Simulation summary

crystal & space group & theory & R at λ = 450 nm [%] & R at λ = 550 nm [%] & R at λ = 633 nm [%] & R at λ = 650 nm [%] \\
\hline
PtAu2 & P-3m1 & DFT (r2SCAN) & 57 & 63 & 67 & 68 \\
Y3RuGa3 & No. 12 & DFT (r2SCAN) & 44 & 50 & 51 & 51 \\
Y2AuIn & Fm-3m & DFT (r2SCAN) & 50 & 47 & 45 & 46 \\
Nb2V3Fe & P63/mmc & DFT (r2SCAN) & 59 & 61 & 62 & 62 \\
MgTiIrPt & No. 216 & DFT (r2SCAN) & 48 & 45 & 51 & 53 \\
NiCu4Au3 & No. 139 & DFT (r2SCAN) & 57 & 66 & 70 & 71 \\
LaY2Ag & No. 123 & DFT (r2SCAN) & 57 & 55 & 59 & 59 \\
TmNiGa & Pnma & DFT (r2SCAN) & 47 & 55 & 58 & 58 \\
antiperovskite Ce3AlN & - & DFT (r2SCAN) & 40 & 56 & 59 & 59 \\
BaIrBi2 & Cmcm & r²SCAN+rVV10 & 42 & 47 & 46 & 45 \\
SrBi5 & No. 65 & r²SCAN+rVV10 & 72 & 73 & 71 & 71 \\
CaInAl & P-6m2 & DFT (r2SCAN) & 51 & 63 & 68 & 68 \\